Calculated properties

sodium strontium indium fluoride (NaSrInF6) in P312, no. 149 by HSE → computed minimum direct band gap 7.868 eV